Calculations on the gas-phase reaction of Ti(CH₃)Cl₃ with CH₃CH(CH₃)OH to form Ti(CH₃CH(CH₃)O)(CH₃)Cl₂ by proton transfer and HCl elimination with transition-state theory with Eckart tunneling on r2SCAN-D4//ωB97X-D3(BJ) (remark: the same calculation in ωB97M-V missed its lab check on rates) yield a log10 rate constant (cm3 molecule-1 s-1, 100 °C, high-P limit) of -15.6, a log10 rate constant (cm3 molecule-1 s-1, 200 °C, high-P limit) of -15.6, a log10 rate constant (cm3 molecule-1 s-1, 300 °C, high-P limit) of -15.5 and a log10 rate constant (cm3 molecule-1 s-1, 400 °C, high-P limit) of -15.5.
With transition-state theory with Eckart tunneling on CCSD(T)//ωB97X-D3(BJ), we obtain for the gas-phase abstraction SiCl(CH3)3 + OH → SiCl(CH2)(CH3)2 + H2O (remark: this method's rates of abstraction were about tenfold off measurements) a log10 rate constant (cm3 molecule-1 s-1, 100 °C, high-P limit) of -13.4, a log10 rate constant (cm3 molecule-1 s-1, 200 °C, high-P limit) of -13.2, a log10 rate constant (cm3 molecule-1 s-1, 300 °C, high-P limit) of -13.1 and a log10 rate constant (cm3 molecule-1 s-1, 400 °C, high-P limit) of -12.9.
Calculations on the protonolysis reaction SiHF₃(g) + H₂(g) → SiH₂F₂(g) + HF(g) with transition-state theory with Eckart tunneling on r2SCAN-D4//ωB97X-D3(BJ) (remark: the same calculation in ωB97M-V missed its lab check on rates) yield a log10 rate constant (cm3 molecule-1 s-1, 100 °C, high-P limit) of -45.6, a log10 rate constant (cm3 molecule-1 s-1, 200 °C, high-P limit) of -38.4, a log10 rate constant (cm3 molecule-1 s-1, 300 °C, high-P limit) of -33.7 and a log10 rate constant (cm3 molecule-1 s-1, 400 °C, high-P limit) of -30.4.
With transition-state theory with Eckart tunneling on CCSD(T)//ωB97X-D3(BJ), we obtain for the oxidative addition reaction W(CO)₅ + HBr → WHBr(CO)₅ in the gas phase (remark: the same calculation in ωB97M-V missed its lab check on rates; in ωB97M-V at 300 °C it's limited by collisions, so only an upper bound; part of the path wasn't followed, so the barrier may be higher; overstated, as the saddle lies below the reactants; may be far slower at low pressure; its basis overbinds saddles with such heavy atoms, so the barrier is probably too low) a log10 rate constant (cm3 molecule-1 s-1, 100 °C, high-P limit) of -9.6, a log10 rate constant (cm3 molecule-1 s-1, 200 °C, high-P limit) of -9.5, a log10 rate constant (cm3 molecule-1 s-1, 300 °C, high-P limit) of -9.5 and a log10 rate constant (cm3 molecule-1 s-1, 400 °C, high-P limit) of -9.5.
With transition-state theory with Eckart tunneling on PBE0-D3(BJ)//ωB97X-D3(BJ), we obtain for the gas-phase abstraction TaH3Cp2 + CH3 → TaH2Cp2 + CH4 (remark: not checked against measurements; strong spin-orbit coupling is left out) a log10 rate constant (cm3 molecule-1 s-1, 100 °C, high-P limit) of -12.9, a log10 rate constant (cm3 molecule-1 s-1, 200 °C, high-P limit) of -12.8, a log10 rate constant (cm3 molecule-1 s-1, 300 °C, high-P limit) of -12.8 and a log10 rate constant (cm3 molecule-1 s-1, 400 °C, high-P limit) of -12.7.
Calculations on the protonolysis reaction WCl₆(g) + H₂O₂(g) → W(OOH)Cl₅(g) + HCl(g) with transition-state theory with Eckart tunneling on r2SCAN-D4//ωB97X-D3(BJ) (ωB97X-V for some structures) (remark: the same calculation in ωB97M-V missed its lab check on rates) yield a log10 rate constant (cm3 molecule-1 s-1, 100 °C, high-P limit) of -23.0, a log10 rate constant (cm3 molecule-1 s-1, 200 °C, high-P limit) of -21.0, a log10 rate constant (cm3 molecule-1 s-1, 300 °C, high-P limit) of -19.6 and a log10 rate constant (cm3 molecule-1 s-1, 400 °C, high-P limit) of -18.6.
Calculations on the gas-phase abstraction Al(N(CH3)2)3 + CH3 → Al(CH3NCH2)(N(CH3)2)2 + CH4 with transition-state theory with Eckart tunneling on PW6B95-D3(BJ)//ωB97X-D3(BJ) yield a log10 rate constant (cm3 molecule-1 s-1, 100 °C, high-P limit) of -15.4, a log10 rate constant (cm3 molecule-1 s-1, 200 °C, high-P limit) of -14.9, a log10 rate constant (cm3 molecule-1 s-1, 300 °C, high-P limit) of -14.5 and a log10 rate constant (cm3 molecule-1 s-1, 400 °C, high-P limit) of -14.2.
Calculations on the protonolysis reaction SiHI₂OH(g) + H₂O(g) → SiI₂(OH)₂(g) + H₂(g) with transition-state theory with Eckart tunneling on ωB97M-V//ωB97X-D3(BJ) (remark: this method missed its lab check on rates) yield a log10 rate constant (cm3 molecule-1 s-1, 100 °C, high-P limit) of -31.6, a log10 rate constant (cm3 molecule-1 s-1, 200 °C, high-P limit) of -28.0, a log10 rate constant (cm3 molecule-1 s-1, 300 °C, high-P limit) of -25.6 and a log10 rate constant (cm3 molecule-1 s-1, 400 °C, high-P limit) of -23.8.
With transition-state theory with Eckart tunneling on r2SCAN-D4//ωB97X-D3(BJ), we obtain for the formation of Al(CH₃CH)(C₂H₅)₂ and OH from Al(C₂H₅)₃ and a free O atom via gas-phase abstraction (remark: in ωB97M-V at 300 °C it's limited by collisions, so only an upper bound; overstated, as the saddle lies below the reactants; the pair may be trapped as a complex) a log10 rate constant (cm3 molecule-1 s-1, 100 °C, high-P limit) of -9.2, a log10 rate constant (cm3 molecule-1 s-1, 200 °C, high-P limit) of -9.2, a log10 rate constant (cm3 molecule-1 s-1, 300 °C, high-P limit) of -9.1 and a log10 rate constant (cm3 molecule-1 s-1, 400 °C, high-P limit) of -9.1.
With transition-state theory with Eckart tunneling on PW6B95-D3(BJ)//ωB97X-D3(BJ), we obtain for the protonolysis reaction Ta(CH₃O)₅(g) + HCl(g) → Ta(CH₃O)₄Cl(g) + CH₃OH(g) (remark: the same calculation in ωB97M-V missed its lab check on rates; overstated, as the saddle lies below the reactants) a log10 rate constant (cm3 molecule-1 s-1, 100 °C, high-P limit) of -10.9, a log10 rate constant (cm3 molecule-1 s-1, 200 °C, high-P limit) of -11.5, a log10 rate constant (cm3 molecule-1 s-1, 300 °C, high-P limit) of -11.8 and a log10 rate constant (cm3 molecule-1 s-1, 400 °C, high-P limit) of -12.1.
Calculations on the gas-phase oxidative addition Rh(Me-amd)(CO)2 + PH3 → RhH(Me-amd)(PH2)(CO)2 (Me-amd: N,N'-dimethylacetamidinate) with transition-state theory with Eckart tunneling on PBE0-D3(BJ)//ωB97X-D3(BJ) (remark: the same calculation in ωB97M-V missed its lab check on rates; may be far slower at low pressure) yield a log10 rate constant (cm3 molecule-1 s-1, 100 °C, high-P limit) of -21.7, a log10 rate constant (cm3 molecule-1 s-1, 200 °C, high-P limit) of -20.0, a log10 rate constant (cm3 molecule-1 s-1, 300 °C, high-P limit) of -18.9 and a log10 rate constant (cm3 molecule-1 s-1, 400 °C, high-P limit) of -18.0.
With transition-state theory with Eckart tunneling on PBE0-D3(BJ)//ωB97X-D3(BJ), we obtain for the gas-phase ligand exchange HfI4 + SiH2Cl2 → HfHI3 + SiHCl2I (remark: not checked against measurements) a log10 rate constant (cm3 molecule-1 s-1, 100 °C, high-P limit) of -27.6, a log10 rate constant (cm3 molecule-1 s-1, 200 °C, high-P limit) of -24.9, a log10 rate constant (cm3 molecule-1 s-1, 300 °C, high-P limit) of -23.2 and a log10 rate constant (cm3 molecule-1 s-1, 400 °C, high-P limit) of -21.9.